A manganese atom occupying an aluminum lattice site (Mn_Al) in wurtzite aluminium nitride in P63mc, hexagonal (energetically preferred configuration in each charge state) was studied in DFT-HSE06 (remark: not checked against measurements), where its formation energy relative to the unstrained crystal at -1.5% hydrostatic volume strain, defect charge 0 equals 56 meV, its formation energy relative to the unstrained crystal at +1.5% hydrostatic volume strain, defect charge 0 equals -55 meV, its E_form(ε_biax = -2%) − E_form(ε_biax = 0), (001) plane, q = 0 equals 238 meV, its E_form(ε_biax = +2%) − E_form(ε_biax = 0), (001) plane, q = 0 equals -262 meV, its E_form(ε = -1%) − E_form(ε = 0), uniaxial σ ∥ [100], q = 0, lowest-energy orientation equals 42 meV and its E_form(ε = +1%) − E_form(ε = 0), uniaxial σ ∥ [100], q = 0, lowest-energy orientation equals -47 meV.
A vacancy–hydrogen defect pair (v_Zn–H_i) in monoclinic InGaZnO4 (indium gallium zinc oxide) in P2/m, monoclinic (cation-ordered structure, lowest-energy configuration for each charge state) was studied in DFT-HSE06 (remark: not checked against measurements), where its ΔEf (q = -1, EF = E_VBM) at a hydrostatic volume change ΔV/V0 = -1.5% equals -60 meV, its ΔEf (q = -1, EF = E_VBM) at a hydrostatic volume change ΔV/V0 = +1.5% equals 36 meV, its ΔE_form (-2% biaxial strain, (001) plane, q = -1, EF at VBM) equals 206 meV, its ΔE_form (+2% biaxial strain, (001) plane, q = -1, EF at VBM) equals -248 meV, its change in defect formation energy at -1% strain under uniaxial stress along [100], charge state -1, Fermi level at the VBM equals 33 meV and its change in defect formation energy at +1% strain under uniaxial stress along [100], charge state -1, Fermi level at the VBM equals -36 meV.
A phosphorus–vacancy defect pair (P_Si–v_O) in α-quartz silicon(IV) oxide (energetically preferred configuration in each charge state) was studied in DFT-HSE06 (remark: depends on the cell's size; not checked against measurements), where its ΔEf (q = -1, EF = E_VBM) at a hydrostatic volume change ΔV/V0 = -1.5% equals -30 meV, its ΔEf (q = -1, EF = E_VBM) at a hydrostatic volume change ΔV/V0 = +1.5% equals 40 meV, its ΔE_form (-2% biaxial strain, (001) plane, q = -1, EF at VBM) equals 104 meV, its ΔE_form (-1% strain, uniaxial stress ∥ [100], q = -1, EF at VBM, most stable orientation) equals -17 meV and its ΔE_form (+1% strain, uniaxial stress ∥ [100], q = -1, EF at VBM, most stable orientation) equals -75 meV.
Within DFT-HSE06, a magnesium–nitrogen defect pair (Mg_Ti–N_O) in anatase titanium(IV) oxide in I41/amd, tetragonal (energetically preferred configuration in each charge state) (remark: the supercell may bias an open shell's anisotropy; not checked against measurements) is found to have a formation energy relative to the unstrained crystal at -1.5% hydrostatic volume strain, defect charge 0 of 228 meV, a formation energy relative to the unstrained crystal at +1.5% hydrostatic volume strain, defect charge 0 of -239 meV, an E_form(ε_biax = -2%) − E_form(ε_biax = 0), (001) plane, q = 0 of 258 meV, an E_form(ε_biax = +2%) − E_form(ε_biax = 0), (001) plane, q = 0 of -340 meV, an E_form(ε = -1%) − E_form(ε = 0), uniaxial σ ∥ [100], q = 0, lowest-energy orientation of -2 meV and an E_form(ε = +1%) − E_form(ε = 0), uniaxial σ ∥ [100], q = 0, lowest-energy orientation of -128 meV.
Within DFT-HSE06, Be on Al's site in α-Al2O3 in R-3c (in its lowest form at each charge) (remark: the supercell may bias an open shell's anisotropy; not checked against measurements) is found to have a ΔEf (q = +1, EF = E_VBM) at a hydrostatic volume change ΔV/V0 = -1.5% of 36 meV, a ΔEf (q = +1, EF = E_VBM) at a hydrostatic volume change ΔV/V0 = +1.5% of -43 meV, a ΔE_form (-2% biaxial strain, (001) plane, q = +1, EF at VBM) of -44 meV, a ΔE_form (+2% biaxial strain, (001) plane, q = +1, EF at VBM) of 180 meV, a ΔE_form (-1% strain, uniaxial stress ∥ [100], q = +1, EF at VBM, most stable orientation) of -8 meV and a ΔE_form (+1% strain, uniaxial stress ∥ [100], q = +1, EF at VBM, most stable orientation) of 28 meV.
Within DFT-HSE06, a nitrogen–nitrogen defect pair (N_O–N_O) in β-gallium sesquioxide in C2/m, monoclinic (energetically preferred configuration in each charge state) (remark: not checked against measurements) is found to have a formation energy relative to the unstrained crystal at -1.5% hydrostatic volume strain, defect charge 0 of 44 meV, a formation energy relative to the unstrained crystal at +1.5% hydrostatic volume strain, defect charge 0 of -39 meV, an E_form(ε_biax = -2%) − E_form(ε_biax = 0), (001) plane, q = 0 of 418 meV, an E_form(ε_biax = +2%) − E_form(ε_biax = 0), (001) plane, q = 0 of -351 meV, a formation energy relative to the unstrained crystal at -1% strain under [100] uniaxial stress, defect charge 0 of 91 meV and a formation energy relative to the unstrained crystal at +1% strain under [100] uniaxial stress, defect charge 0 of -82 meV.
A germanium–fluorine defect pair (Ge_Zr–F_i) in monoclinic zirconium(IV) oxide in P21/c, monoclinic (energetically preferred configuration in each charge state) was studied in DFT-HSE06 (remark: not checked against measurements), where its ΔEf (q = -3, EF = E_VBM) at a hydrostatic volume change ΔV/V0 = -1.5% equals 277 meV, its ΔEf (q = -3, EF = E_VBM) at a hydrostatic volume change ΔV/V0 = +1.5% equals -213 meV, its ΔE_form (-2% biaxial strain, (001) plane, q = -3, EF at VBM) equals 474 meV, its ΔE_form (+2% biaxial strain, (001) plane, q = -3, EF at VBM) equals -405 meV and its change in defect formation energy at -1% strain under uniaxial stress along [100], charge state -3, Fermi level at the VBM equals 141 meV.
Within DFT-HSE06, a fluorine–vacancy defect pair (F_O–v_Sn) in rutile tin(IV) oxide in P42/mnm, tetragonal (energetically preferred configuration in each charge state) (remark: the supercell may bias an open shell's anisotropy; not checked against measurements) is found to have a ΔEf (q = -2, EF = E_VBM) at a hydrostatic volume change ΔV/V0 = -1.5% of 139 meV, a ΔEf (q = -2, EF = E_VBM) at a hydrostatic volume change ΔV/V0 = +1.5% of -168 meV, a ΔE_form (-2% biaxial strain, (001) plane, q = -2, EF at VBM) of 319 meV, a ΔE_form (+2% biaxial strain, (001) plane, q = -2, EF at VBM) of -436 meV, a ΔE_form (-1% strain, uniaxial stress ∥ [100], q = -2, EF at VBM, most stable orientation) of 30 meV and a ΔE_form (+1% strain, uniaxial stress ∥ [100], q = -2, EF at VBM, most stable orientation) of -49 meV.
Si on Hf's site next to interstitial N in monoclinic HfO2 in P21/c (in its lowest form at each charge) was studied in DFT-HSE06 (remark: not checked against measurements), where its ΔEf (q = -1, EF = E_VBM) at a hydrostatic volume change ΔV/V0 = -1.5% equals 187 meV, its ΔEf (q = -1, EF = E_VBM) at a hydrostatic volume change ΔV/V0 = +1.5% equals -149 meV, its ΔE_form (-2% biaxial strain, (001) plane, q = -1, EF at VBM) equals 264 meV, its ΔE_form (+2% biaxial strain, (001) plane, q = -1, EF at VBM) equals -372 meV, its change in defect formation energy at -1% strain under uniaxial stress along [100], charge state -1, Fermi level at the VBM equals 79 meV and its change in defect formation energy at +1% strain under uniaxial stress along [100], charge state -1, Fermi level at the VBM equals -74 meV.
Within DFT-HSE06, a boron–hydrogen defect pair (B_Si–H_i) in beta-trisilicon tetranitride in P63/m, hexagonal (energetically preferred configuration in each charge state) (remark: the pair may not be bound; not checked against measurements) is found to have a ΔEf (q = -2, EF = E_VBM) at a hydrostatic volume change ΔV/V0 = -1.5% of -17 meV, a ΔEf (q = -2, EF = E_VBM) at a hydrostatic volume change ΔV/V0 = +1.5% of 2 meV, a ΔE_form (-2% biaxial strain, (001) plane, q = -2, EF at VBM) of 110 meV, a ΔE_form (+2% biaxial strain, (001) plane, q = -2, EF at VBM) of -241 meV, a ΔE_form (-1% strain, uniaxial stress ∥ [100], q = -2, EF at VBM, most stable orientation) of -10 meV and a ΔE_form (+1% strain, uniaxial stress ∥ [100], q = -2, EF at VBM, most stable orientation) of -84 meV.
Technetium at an interstitial site (Tc_i) in diamond cubic elemental silicon (energetically preferred configuration in each charge state) was studied in DFT-HSE06, where its ΔEf (q = -1, EF = E_VBM) at a hydrostatic volume change ΔV/V0 = -1.5% equals -1 meV, its ΔEf (q = -1, EF = E_VBM) at a hydrostatic volume change ΔV/V0 = +1.5% equals 2 meV, its change in defect formation energy at -2% biaxial strain in the (001) plane, most favorable orientation, charge state -1, Fermi level at the VBM equals -115 meV, its ΔE_form (-1% strain, uniaxial stress ∥ [110], q = -1, EF at VBM, most stable orientation) equals -77 meV and its ΔE_form (+1% strain, uniaxial stress ∥ [110], q = -1, EF at VBM, most stable orientation) equals -42 meV.
A carbon–fluorine defect pair (C_O–F_O) in bixbyite diindium trioxide in Ia-3, cubic (energetically preferred configuration in each charge state) was studied in DFT-HSE06 (remark: not checked against measurements), where its ΔEf (q = -1, EF = E_VBM) at a hydrostatic volume change ΔV/V0 = -1.5% equals 175 meV, its ΔEf (q = -1, EF = E_VBM) at a hydrostatic volume change ΔV/V0 = +1.5% equals -175 meV, its change in defect formation energy at -2% biaxial strain in the (001) plane, most favorable orientation, charge state -1, Fermi level at the VBM equals 163 meV, its ΔE_form (-1% strain, uniaxial stress ∥ [110], q = -1, EF at VBM, most stable orientation) equals 16 meV and its ΔE_form (+1% strain, uniaxial stress ∥ [110], q = -1, EF at VBM, most stable orientation) equals -58 meV.
Iridium at an interstitial site (Ir_i) in wurtzite gallium mononitride in P63mc, hexagonal (energetically preferred configuration in each charge state) was studied in DFT-HSE06 (remark: not checked against measurements), where its formation energy relative to the unstrained crystal at -1.5% hydrostatic volume strain, defect charge 0 equals 435 meV, its formation energy relative to the unstrained crystal at +1.5% hydrostatic volume strain, defect charge 0 equals -420 meV, its E_form(ε_biax = -2%) − E_form(ε_biax = 0), (001) plane, q = 0 equals 878 meV, its E_form(ε_biax = +2%) − E_form(ε_biax = 0), (001) plane, q = 0 equals -851 meV, its E_form(ε = -1%) − E_form(ε = 0), uniaxial σ ∥ [100], q = 0, lowest-energy orientation equals 86 meV and its E_form(ε = +1%) − E_form(ε = 0), uniaxial σ ∥ [100], q = 0, lowest-energy orientation equals -186 meV.
A fluorine–phosphorus defect pair (F_C–P_C) in 4H-carborundum in P63mc, hexagonal (energetically preferred configuration in each charge state) was studied in DFT-HSE06 (remark: not checked against measurements), where its ΔEf (q = +1, EF = E_VBM) at a hydrostatic volume change ΔV/V0 = -1.5% equals 362 meV, its ΔEf (q = +1, EF = E_VBM) at a hydrostatic volume change ΔV/V0 = +1.5% equals -359 meV, its ΔE_form (-2% biaxial strain, (001) plane, q = +1, EF at VBM) equals 458 meV, its ΔE_form (+2% biaxial strain, (001) plane, q = +1, EF at VBM) equals -392 meV, its ΔE_form (-1% strain, uniaxial stress ∥ [100], q = +1, EF at VBM, most stable orientation) equals 29 meV and its ΔE_form (+1% strain, uniaxial stress ∥ [100], q = +1, EF at VBM, most stable orientation) equals -136 meV.
Within DFT-PBEsol, a zinc atom occupying a nickel lattice site (Zn_Ni) in MnP-type nickel monosilicide in Pnma, orthorhombic (remark: not checked against measurements) is found to have a formation energy relative to the unstrained crystal at -1.5% hydrostatic volume strain of 90 meV, a formation energy relative to the unstrained crystal at +1.5% hydrostatic volume strain of -89 meV, a formation energy relative to the unstrained crystal at -2% biaxial strain in the (001) plane of 194 meV, a formation energy relative to the unstrained crystal at +2% biaxial strain in the (001) plane of -187 meV, a formation energy change ΔE_form (uniaxial stress ∥ [100], -1% strain) of 6 meV and a formation energy change ΔE_form (uniaxial stress ∥ [100], +1% strain) of -11 meV.
A manganese atom occupying a magnesium lattice site (Mn_Mg) in B1 magnesium monoxide (energetically preferred configuration in each charge state) was studied in DFT-HSE06 (remark: the supercell may bias an open shell's anisotropy; not checked against measurements), where its ΔEf (q = +2, EF = E_VBM) at a hydrostatic volume change ΔV/V0 = -1.5% equals 7 meV, its ΔEf (q = +2, EF = E_VBM) at a hydrostatic volume change ΔV/V0 = +1.5% equals -7 meV, its change in defect formation energy at -2% biaxial strain in the (001) plane, most favorable orientation, charge state +2, Fermi level at the VBM equals 98 meV, its change in defect formation energy at +2% biaxial strain in the (001) plane, most favorable orientation, charge state +2, Fermi level at the VBM equals 25 meV, its ΔE_form (-1% strain, uniaxial stress ∥ [110], q = +2, EF at VBM, most stable orientation) equals 67 meV and its ΔE_form (+1% strain, uniaxial stress ∥ [110], q = +2, EF at VBM, most stable orientation) equals 86 meV.